Crystal & lab value & Theory & Remark & Result \\
\hline
1L MoSi2N4 supported on Sb(01-12) & - & r2SCAN+rVV10 with HSE06 band edges & this method failed a lab check: a barrier's change between two contacts, against spectra & electron Schottky barrier 0.485 eV; hole Schottky barrier 1.89 eV \\
CoGa on In2AsP(110) & - & r2SCAN with HSE06 band edges & this method failed a lab check: a barrier's change between two contacts on one III–V crystal; this method failed a lab check: a barrier's change between two nitrides or other such compounds on Si or Ge & electron Schottky barrier -0.0475 eV; hole Schottky barrier 0.798 eV \\
1L GeSe supported on NbC(100) & - & r2SCAN+rVV10 with HSE06 band edges & this method failed a lab check: a barrier's change between two contacts, against spectra & electron Schottky barrier 0.523 eV; hole Schottky barrier 1.35 eV \\
Rh(001) on LiTaO3(10−10) (lithium niobate structure) & - & r2SCAN+rVV10 with HSE06 band edges & - & electron Schottky barrier 1.79 eV \\
V(110)/MgF2(110) interface & - & r2SCAN+rVV10 with HSE06 band edges & - & electron Schottky barrier 2.57 eV \\
Fm-3m Ag(110) on P-3m1 MgI2(0001) & - & r2SCAN+rVV10 with HSE06 band edges & this method failed a lab check: a barrier's change between two metals on one substrate & electron Schottky barrier 0.775 eV; hole Schottky barrier 3.36 eV \\
fcc Au(110)/orthorhombic P2O5(100) Schottky contact & - & r2SCAN+rVV10 with HSE06 band edges & this method failed a lab check: a barrier's change between two metals on one substrate & electron Schottky barrier 1.55 eV; hole Schottky barrier 6.06 eV \\
LaSi/SiGe(001) Schottky contact & - & r2SCAN with HSE06 band edges & - & electron Schottky barrier 0.436 eV; hole Schottky barrier 0.598 eV \\
orthorhombic RuB2(001)/tetragonal Ba2PbO4(110) Schottky contact & - & r2SCAN+rVV10 with HSE06 band edges & this method failed a lab check: a barrier's change between two metals on one substrate & electron Schottky barrier 0.0963 eV; hole Schottky barrier 2.31 eV \\
Pm-3m CoGa(111) on R-3c Al2O3(0001) & - & r2SCAN+rVV10 with HSE06 band edges & this method failed a lab check: a barrier's change between two metals on one substrate & electron Schottky barrier 4.73 eV; hole Schottky barrier 3.46 eV \\
TiGe2/In2AsP(110) Schottky contact & - & r2SCAN with HSE06 band edges & this method failed a lab check: a barrier's change between two contacts on one III–V crystal; this method failed a lab check: a barrier's change between two nitrides or other such compounds on Si or Ge & electron Schottky barrier -0.138 eV; hole Schottky barrier 0.889 eV \\
cubic Ir(111)/trigonal PtS2(0001) Schottky contact & - & r2SCAN+rVV10 with HSE06 band edges & this method failed a lab check: a barrier's change between two metals on one substrate & electron Schottky barrier 0.660 eV; hole Schottky barrier 0.540 eV \\
tetragonal Ti5Si4(100)/tetragonal MgF2(110) Schottky contact & - & r2SCAN+rVV10 with HSE06 band edges & this method failed a lab check: a barrier's change between two metals on one substrate & electron Schottky barrier 2.18 eV; hole Schottky barrier 7.45 eV \\
tetragonal TaO2(100)/cubic CaO(100) Schottky contact & - & r2SCAN+rVV10 with HSE06 band edges & this method failed a lab check: a barrier's change between two metals on one substrate & electron Schottky barrier 4.47 eV; hole Schottky barrier 0.843 eV \\
Al on ZnSe(110) & Al on ZnSe: Schottky barrier for electrons 0.74 eV (300 K, n-type), Schottky barrier for holes 1.94 eV (interface Fermi level relative to valence band maximum) & r2SCAN with HSE06 band edges & this method failed a lab check: a barrier's change between two contacts on one III–V crystal; this method failed a lab check: a barrier's change between two nitrides or other such compounds on Si or Ge & electron Schottky barrier 0.428 eV; hole Schottky barrier 1.86 eV \\
monoclinic Pd7Se2(10-1)/trirutile MgSb2O6(001) Schottky contact & - & r2SCAN+rVV10 with HSE06 band edges & this method failed a lab check: a barrier's change between two metals on one substrate & electron Schottky barrier 1.09 eV; hole Schottky barrier 2.18 eV \\
Pt(001)/polar orthorhombic hafnia-type ZrO2(100) interface & - & r2SCAN+rVV10 with HSE06 band edges & - & electron Schottky barrier 2.18 eV \\
Cmcm Y3Ge4(001) on Fm-3m Li2S(111) & - & r2SCAN+rVV10 with HSE06 band edges & this method failed a lab check: a barrier's change between two metals on one substrate & electron Schottky barrier 1.06 eV; hole Schottky barrier 3.27 eV \\
1L SnSe supported on Bi(0001) & - & r2SCAN+rVV10 with HSE06 band edges & this method failed a lab check: a barrier's change between two contacts, against spectra & electron Schottky barrier 0.798 eV; hole Schottky barrier 0.747 eV \\
VSi2 on ZnS(110) & - & r2SCAN with HSE06 band edges & this method failed a lab check: a barrier's change between two contacts on one III–V crystal; this method failed a lab check: a barrier's change between two nitrides or other such compounds on Si or Ge & electron Schottky barrier 1.80 eV; hole Schottky barrier 1.56 eV \\
Pd on Si(111) & Pd on Si: Schottky barrier for electrons 0.71 eV ((100) face, n-type), Schottky barrier for holes 0.38 eV (p-type) & r2SCAN with HSE06 band edges & - & electron Schottky barrier 0.625 eV; hole Schottky barrier 0.494 eV \\
RuAl/Si(001) Schottky contact & - & r2SCAN with HSE06 band edges & this method failed a lab check: a barrier's change between two nitrides or other such compounds on Si or Ge & electron Schottky barrier 0.649 eV; hole Schottky barrier 0.470 eV \\
cubic Ca(100)/cubic SrO(100) Schottky contact, lattice match 2 & - & r2SCAN+rVV10 with HSE06 band edges & this method failed a lab check: a barrier's change between two metals on one substrate & electron Schottky barrier 0.344 eV; hole Schottky barrier 4.43 eV \\
Cu/GaSb(001) Schottky contact & Cu on GaSb: Schottky barrier for electrons 0.47 eV (300 K, n-type, highest reported value) & r2SCAN with HSE06 band edges & this method failed a lab check: a barrier's change between two contacts on one III–V crystal; this method failed a lab check: a barrier's change between two nitrides or other such compounds on Si or Ge & electron Schottky barrier 0.373 eV; hole Schottky barrier 0.165 eV \\
AlB2-type YbSi2(11-20)/InSe(0001) (P6_3/mmc) Schottky contact & - & r2SCAN+rVV10 with HSE06 band edges & this method failed a lab check: a barrier's change between two metals on one substrate & electron Schottky barrier -0.317 eV; hole Schottky barrier 1.44 eV \\
rutile RuO2(100)/rhombohedral BiAlO3(11-20) Schottky contact & - & r2SCAN+rVV10 with HSE06 band edges & this method failed a lab check: a barrier's change between two metals on one substrate & electron Schottky barrier 1.53 eV; hole Schottky barrier 2.15 eV \\
trigonal HfTe2(0001)/cubic Li2Te(111) Schottky contact & - & r2SCAN+rVV10 with HSE06 band edges & this method failed a lab check: a barrier's change between two metals on one substrate & electron Schottky barrier 2.86 eV; hole Schottky barrier 0.0587 eV \\
1L GeSe supported on Sb(01-12) & - & r2SCAN+rVV10 with HSE06 band edges & this method failed a lab check: a barrier's change between two contacts, against spectra & electron Schottky barrier 1.02 eV; hole Schottky barrier 0.847 eV \\
trigonal Ta2C(10-10)/orthorhombic MgSiN2(100) Schottky contact & - & r2SCAN+rVV10 with HSE06 band edges & this method failed a lab check: a barrier's change between two metals on one substrate & electron Schottky barrier 2.79 eV; hole Schottky barrier 2.80 eV \\
monolayer PtSe2 on NiSi2(110) & - & r2SCAN+rVV10 with HSE06 band edges & this method failed a lab check: a barrier's change between two contacts, against spectra & electron Schottky barrier 0.792 eV; hole Schottky barrier 0.949 eV \\
Ho on BP(001) & - & r2SCAN with HSE06 band edges & this method failed a lab check: a barrier's change between two contacts on one III–V crystal; this method failed a lab check: a barrier's change between two nitrides or other such compounds on Si or Ge; 4f levels left out & electron Schottky barrier 0.735 eV; hole Schottky barrier 1.21 eV \\
Mo(110)/LiNbO3(11−20) interface & - & r2SCAN+rVV10 with HSE06 band edges & - & electron Schottky barrier 0.944 eV \\